A pair made of interstitial C and Mg substituting for Si (C_i–Mg_Si) in 4H-silicon carbide (P63mc) (quasi-cubic (k) Si site, total magnetic moment 0 μB for q = +2 and 1 μB for q = +1, metastable configuration for q = +1) was studied in HISS (remark: the same atoms are lower as another defect; such values missed their lab check), where its lattice relaxation energy in charge state +2, starting from the relaxed structure of charge state +1 equals 0.68 eV, its Huang–Rhys factor on the q = +2 potential energy surface, starting from the q = +1 structure equals 14, its ħΩ (charge +2, +2/+1 configuration coordinate) equals 44 meV, its lattice relaxation energy in charge state +1, starting from the relaxed structure of charge state +2 equals 0.64 eV, its Huang–Rhys factor on the q = +1 potential energy surface, starting from the q = +2 structure equals 13 and its ħΩ (charge +1, +2/+1 configuration coordinate) equals 47 meV.